At the PBEsol level, vacancy-compensated B-doped Hf$_{0.5}$Zr$_{0.5}$O$_2$ (monoclinic, P21/c) with 12.5% B on cation sites and 3.12% vacancies on O sites (stress-free, one quasi-random Hf14Zr14B4O62 cell) (remark: not checked against measurements) shows an energy relative to the polar Pca21 phase of -65.5 meV per formula unit.
According to r2SCAN+rVV10, (Y,Ta)-codoped Hf$_{0.5}$Zr$_{0.5}$O$_2$ in the non-polar Pbcn phase, with Y on 12.5% and Ta on 12.5% of cation sites (stress-free, one quasi-random Hf12Zr12Y4Ta4O64 cell) (remark: not checked against measurements) has an energy relative to the polar Pca21 phase of 61.4 meV per formula unit.
According to r2SCAN+rVV10, Zn-doped antipolar orthorhombic Pbca Hf$_{0.5}$Zr$_{0.5}$O$_2$ with 9.38% Zn on the cation sites and 4.69% charge-compensating O vacancies on the O sites (stress-free, one quasi-random Zr15Hf14Zn3O61 cell) (remark: not checked against measurements) has an energy relative to the polar Pca21 phase of -9.2 meV per formula unit.
According to HSE06 on r2SCAN+rVV10 geometries, P21/c HfO$_2$ co-doped with 6.25% Gd and 3.12% Si on the cation sublattice, charge-compensated by vacancies on 1.56% of O sites (stress-free, one quasi-random Hf29Gd2SiO63 cell) (remark: not checked against measurements) has an energy relative to the polar Pca21 phase of -56.9 meV per formula unit.